First-principles data

compound  symmetry  case  method  remark  result
CaYAgZn(100) slab  No. 99  terminated by a half-occupied layer of AgZn over CaY  r2SCAN  -  tensile surface stress averaged over directions 0.4 N/m
YAB (YAl3(BO3)4)  R32  N on O's site, site 9e at 0.41 0 0.5, in the growth that favours it most  r²SCAN with HSE06 band edges  further charges may be stable  formation energy with Fermi level in mid gap 2.04 eV
SrMg4Pd  Pmma  (100) surface, ending in half a plane of Mg over Mg and SrMgPd  r2SCAN  -  surface energy 0.8 J/m2
3C-SiC  F-43m  Zn on Si's site  DD-RSH-CAM  -  zero phonon line (electron capture at charge 0) 1.44 eV; relaxation energy (electron capture at charge 0) 0.32 eV; mean phonon energy (electron capture at charge 0) 66 meV; lower bound on the Huang Rhys factor (electron capture at charge 0) 4.8; classical barrier to nonradiative capture (electron capture at charge 0) 1.00 eV; emission peak if radiative (electron capture at charge 0) 1.12 eV
ordered Ga₀.₂Al₀.₈Sb  No. 44  Hᵢ  HSE06  -  transition level above valence band (+1/-1) 0.68 eV; transition level below conduction band (+1/-1) 0.92 eV
Pd₃In₇(100) slab  No. 229  terminated by Pd over 4 In  r2SCAN  -  work function 4.2 eV
In8As7P  F-43m  C on As's site, site 4a at 0 0 0, in the growth that favours it most  r²SCAN+rVV10 with HSE06 band edges  -  formation energy with Fermi level at valence band top (charge 0) 2.87 eV; formation energy with Fermi level at valence band top (charge -1) 2.90 eV
CaIn2F8  C2/m  interstitial F  r²SCAN with HSE06 band edges  -  transition level above valence band (+1/0) 1.25 eV; transition level below conduction band (+1/0) 5.65 eV; transition level above valence band (0/-1) 2.77 eV; transition level below conduction band (0/-1) 4.12 eV
ZnAu2F8  P21/c  Fe on Zn's site  r²SCAN with HSE06 band edges  -  transition level above valence band (+1/0) 2.27 eV; transition level below conduction band (+1/0) 1.65 eV
C₁₀Cl₈  No. 14  -  r²SCAN+rVV10 with HSE06 band edges  -  p type limit above valence band -1.21 eV; n type limit below conduction band -0.05 eV
Sr₆ZrO₈  No. 225  V_{Sr}, defect formation energy minimized over growth conditions  r²SCAN with HSE06 band edges  -  formation energy with Fermi level at valence band top (charge +1) 2.95 eV; formation energy with Fermi level at valence band top (charge -1) 4.34 eV; formation energy with Fermi level at valence band top (charge -2) 5.90 eV
UCoAs₂(001) slab  No. 129  terminated by U over As and, on the other side, terminated by 2 As over U  r2SCAN  -  mean surface energy 1.24 J/m²; mean tensile surface stress averaged over directions -0.8 N/m
ordered Mg₀.₇₅Zn₀.₂₅O  No. 221  Hᵢ  DD-RSH-CAM  -  transition level above valence band (+1/-1) 5.17 eV; transition level below conduction band (+1/-1) 1.00 eV
SrLaAgSe₂S  No. 63  V_{Sr}  HSE06  -  transition level above valence band (-1/-2) 0.46 eV; transition level below conduction band (-1/-2) 1.85 eV
PdSe₂  No. 14  V_{Pd}  r²SCAN+rVV10 with HSE06 band edges  further charges may be stable  unpaired electrons (charge -1) 1; unpaired electrons (charge -2) 0.00
La₃SbO₇(001) slab  No. 63  terminated by La₂O₃ over 2 O, from the bulk band edges  HSE06  -  ionization energy 4.9 eV